- aqueous [Pb(C2H7NO)(H2O)3]²⁺, square pyramidal, singlet, ligand bound by 1 alcohol OH and 1 amine N, protonated at coordinated alcohol O; ligand, in any protonation state: ethanolamine: B3LYP-D4/C-PCM with 12 explicit outer waters (remark: a structure keeps a stray imaginary mode) mean bond length from Pb to the ligand's amine N 2.490 Å, mean bond length from Pb to the ligand's alcohol OH 2.664 Å, mean bond length from Pb to water 2.596 Å, number of hydrogen bonds donated to the outer waters 9, number of hydrogen bonds accepted from the outer waters 4